First-principles data

the reaction cyclo[CH(SiCl3)CHCHCHCH]* → (Cp)* + SiCl3* on Si/Ti-terminated Ti5Si3(0001) | RPBE//rev-vdW-DF2 (remark: the program warned about an electronic state; only an estimate, as no saddle converged; further bonds break past the saddle) | activation barrier from the adsorbed reactant 0.74 eV | energy of the transition state relative to the gas-phase reactant 0.21 eV
dissociation of adsorbed N2O into adsorbed NO and N on CH2CHCH2-precovered Ru(0001) (2.9 CH2CHCH2 per nm²), 1.02 nm² cell | r2SCAN+rVV10//rev-vdW-DF2 (remark: the same calculation in rev-vdW-DF2 missed its lab check on clean surfaces' barriers) | activation barrier from the adsorbed reactant 0.21 eV | reverse activation barrier from the separately adsorbed products 2.32 eV | energy of the transition state relative to the gas-phase reactant -1.60 eV
the reaction Al(CH3)2Cl* → Al(CH3)Cl* + CH3* on Al-terminated θ-CuAl2(001) precovered with 1.1 iPr-amd per nm², 1.83 nm² cell, iPr-amd: N,N'-diisopropylacetamidinate | r2SCAN+rVV10//rev-vdW-DF2 (remark: the same calculation in rev-vdW-DF2 missed its lab check on clean surfaces' barriers) | activation barrier from the adsorbed reactant 0.43 eV | energy of the transition state relative to the gas-phase reactant -1.05 eV
H abstraction from N2H4* forming NH2NH* and H* on Mo(110) functionalized with 2.3 acac per nm², 1.75 nm² cell, acac: acetylacetonate | r2SCAN+rVV10//rev-vdW-DF2 (remark: the same calculation in rev-vdW-DF2 missed its lab check on clean surfaces' barriers; the layer has a lower arrangement that the search missed) | activation barrier from the adsorbed reactant 1.01 eV | reverse activation barrier from the separately adsorbed products 2.08 eV
splitting of CHOH* into CH* + OH* on the mixed aluminum/ruthenium-terminated RuAl(110) surface | r2SCAN+rVV10//rev-vdW-DF2 (remark: the same calculation in rev-vdW-DF2 missed its lab check; the slab's lower magnetic state isn't used) | activation barrier from the adsorbed reactant 0.03 eV
the reaction HI* → H* + I* on Al-terminated Ni2Al3(10-11) | RPBE//rev-vdW-DF2 (remark: the saddle is mainly another motion than the bond's breaking) | activation barrier from the adsorbed reactant 0.05 eV | energy of the transition state relative to the gas-phase reactant -0.01 eV
CH3CH2CH2(a) → CH3CHCH2(a) + H(a) on the Rh(100) facet | rev-vdW-DF2 (remark: this method missed its lab check) | activation barrier from the adsorbed reactant 0.27 eV
reaction CH4* → CH3* + H* on Si-terminated tetragonal MoSi2(112) precovered with 6.5 CH3 per nm², 1.24 nm² cell | rev-vdW-DF2 (remark: this method missed its lab check on clean surfaces' barriers; the surface itself rearranges; the layer has a lower arrangement that the search missed; may include a further rebuilding of the surface) | activation barrier from the adsorbed reactant 2.05 eV
reaction Ti(cyclo[CCHCHCHCH])(N(CH3)2)3* → Ti(N(CH3)2)3* + cyclo[CCHCHCHCH]* on Si/Ti-terminated C54-TiSi2(131) (axes a < b < c) | r2SCAN+rVV10//rev-vdW-DF2 (remark: the same calculation in rev-vdW-DF2 missed its lab check; an adsorbate's ring lies on the surface, and has nearly left its metal; the barrier may be too low, as DFT didn't follow the whole path) | activation barrier from the adsorbed reactant 0.58 eV
reaction SiH3CH3* → CH3* + SiH3* on Si-terminated MnP-type RhSi(011) (axes b < a < c) precovered with 4.4 PF3 per nm², 1.58 nm² cell | r2SCAN+rVV10//rev-vdW-DF2 (remark: the same calculation in rev-vdW-DF2 missed its lab check on clean surfaces' barriers; only an estimate, as no saddle converged) | activation barrier from the adsorbed reactant 2.32 eV | reverse activation barrier from the separately adsorbed products 2.89 eV | energy of the transition state relative to the gas-phase reactant 2.00 eV
IrF6* → IrF5* + F* step on IrSi(011) with Si termination, axes b < a < c, and 19.1 Ir per nm² preadsorbed, 1.57 nm² cell | RPBE//rev-vdW-DF2 (remark: the surface itself rearranges; the top lies below the separated reactants or products) | activation barrier from the adsorbed reactant -0.39 eV | energy of the transition state relative to the gas-phase reactant -1.36 eV
the reaction Ni(CH2CHCH2)(Cp)* → Ni(CH2CHCH)(Cp)* + H* on Al/Ni-terminated NiAl(110) precovered with 12.8 Al per nm², 0.94 nm² cell | RPBE//rev-vdW-DF2 (remark: the surface itself rearranges) | activation barrier from the adsorbed reactant 1.01 eV | energy of the transition state relative to the gas-phase reactant 0.41 eV
CH3CH(CH3)NCHCHNC(CH3)CH3* dissociation to CH3CH(CH3)NCHCHNC(CH2)CH3* and H* on NiSi(010) with mixed Ni/Si termination (indexed with b < a < c) | r2SCAN+rVV10//rev-vdW-DF2 (remark: the same calculation in rev-vdW-DF2 missed its lab check) | activation barrier from the adsorbed reactant 0.92 eV
the reaction CH3C(CH2)O* → CH3C(CH)O* + H* on W(110) | r2SCAN+rVV10//rev-vdW-DF2 (remark: the same calculation in rev-vdW-DF2 missed its lab check) | activation barrier from the adsorbed reactant 0.41 eV
the reaction Ir(C2H4)2(Cp)* → Ir(C2H4)2* + (Cp)* on Ir(111) precovered with 5.6 CO per nm², 1.61 nm² cell | optB88-vdW//rev-vdW-DF2 (remark: the same calculation in rev-vdW-DF2 missed its lab check on clean surfaces' barriers; DFT didn't follow the whole path) | activation barrier from the adsorbed reactant 0.87 eV
CCHCHCCO* → CCHCHC* + CO* on Pt(111) | r2SCAN+rVV10//rev-vdW-DF2 (remark: the same calculation in rev-vdW-DF2 missed its lab check) | activation barrier from the adsorbed reactant 0.59 eV
elementary step TiO(CH3CH(CH3)O)2* → CH3CH(CH3)O* + TiO(CH3CH(CH3)O)* on N/Ti-terminated TiN(100) | RPBE//rev-vdW-DF2 | activation barrier from the adsorbed reactant 2.05 eV
Co(CH2CHCH2)(CO)3(ads) → Co(CO)3(ads) + CH2CHCH2(ads) on CoSi2(111) (Si termination, H precoverage 8.1 nm⁻²), 1.49 nm² cell | rev-vdW-DF2 (remark: this method missed its lab check on clean surfaces' barriers; the layer has a lower arrangement that the search missed; a lower path may have been missed) | activation barrier from the adsorbed reactant 0.52 eV
elementary step cyclo[CH2CH2CH2CH2CH2CH2CH2CH2]* → cyclo[CH2CH2CH2CH2CH2CH2CH2CH]* + H* on η2-phase CuAl(001) with mixed Al/Cu termination (lattice setting b < c < a) | r2SCAN+rVV10//rev-vdW-DF2 (remark: the same calculation in rev-vdW-DF2 missed its lab check) | activation barrier from the adsorbed reactant 1.50 eV | energy of the transition state relative to the gas-phase reactant 0.89 eV
reaction SiH3CH3* → CH3* + SiH3* on Si-terminated PtSi(011) (axes b < a < c) precovered with 4.4 PF3 per nm², 1.58 nm² cell | rev-vdW-DF2 (remark: this method missed its lab check on clean surfaces' barriers; the layer rearranges into a lower form than its reference; counts from the reactant's rearranged layer; the search may have missed a lower arrangement of the layer) | activation barrier from the adsorbed reactant 1.26 eV
the reaction Hf(CH3O)(CH3)* → Hf(CH3O)* + CH3* on Si-terminated HfSi(210) (axes b < c < a) | rev-vdW-DF2 (remark: this method missed its lab check) | activation barrier from the adsorbed reactant 1.48 eV
the reaction Hf(NH2)(Cp)* → Hf(Cp)* + NH2* on Hf/N-terminated HfN(100) | rev-vdW-DF2 (remark: this method missed its lab check) | activation barrier from the adsorbed reactant 1.47 eV
reaction Ti(N(CH3)2)2Cl2* → Ti(N(CH3)2)Cl2* + N(CH3)2* on Al-terminated Al3Ti(110) precovered with 2.9 CH3CH(CH2)CH3 per nm², 1.4 nm² cell | optB88-vdW//rev-vdW-DF2 (remark: the same calculation in rev-vdW-DF2 missed its lab check on clean surfaces' barriers; the layer rearranges into a higher form than its reference, and a lower one may exist; the search may have missed a lower arrangement of the layer) | activation barrier from the adsorbed reactant 0.73 eV | energy of the transition state relative to the gas-phase reactant -0.54 eV | energy of the transition state less that on the clean surface, both relative to the gas 1.04 eV
SiHCl3* → SiHCl2* + Cl* on Ru/Si-terminated RuSi(110) (CsCl-type) with 14.4 Si per nm² already adsorbed, 0.97 nm² cell | optB88-vdW//rev-vdW-DF2 (remark: the same calculation in rev-vdW-DF2 missed its lab check on clean surfaces' barriers; the surface itself rearranges) | activation barrier from the adsorbed reactant 0.73 eV | reverse activation barrier from the separately adsorbed products 1.41 eV | energy of the transition state relative to the gas-phase reactant 0.20 eV